Calculations on a freestanding sheet of PtTaS₄ (+4.5% equibiaxial in-plane strain) with PET-MAD-S 1.6 (machine-learned potential) yield an energy relative to the unstrained cell of 33.57 meV/atom and a mean in-plane stress, positive in tension of 3.152 N/m.
With DFT (PBEsol), we obtain for orthorhombic SnS [Pnma] (under biaxial strain of +3% in the (100) plane) an energy relative to the unstrained cell of 10.43 meV/atom and a mean in-plane stress, positive in tension of 2.231 GPa.
Calculations on CaCl2-type CaBr₂ [Pnnm] (-1% axial strain in the [010] direction) with DFT (PBEsol) yield an energy relative to the unstrained cell of 0.172 meV/atom and a uniaxial stress, positive in tension of -0.158 GPa.
With DFT (PBEsol), we obtain for CuPt-ordered GaP₀.₅As₀.₅ ((0001) in-plane biaxial strain of +2%, no out-of-plane cell relaxation) an energy relative to the unstrained cell of 9.286 meV/atom and a mean in-plane stress, positive in tension of 3.510 GPa.
With DFT (PBEsol), we obtain for hexagonal-diamond Ge (under biaxial strain of -0.8% in the (101̄0) plane) an energy relative to the unstrained cell of 1.369 meV/atom and a mean in-plane stress, positive in tension of -1.194 GPa.
With SevenNet-l3i5 (machine-learned potential), we obtain for HfTa3C2N2 [P3m1] (-2.4% uniaxial strain along [0001]) an energy relative to the unstrained cell of 7.214 meV/atom and a uniaxial stress, positive in tension of -8.005 GPa.
With SevenNet-l3i5 (machine-learned potential), we obtain for tetragonal Ni₂Fe₂Mn [I4mm] (-1% axial strain in the [001] direction) an energy relative to the unstrained cell of 0.462 meV/atom and a uniaxial stress, positive in tension of -1.342 GPa.
With Tersoff (force field), we obtain for Ge9Si [I-4m2] (-1.2% biaxial strain in the (001) plane) an energy relative to the unstrained cell of 3.164 meV/atom and a mean in-plane stress, positive in tension of -1.920 GPa.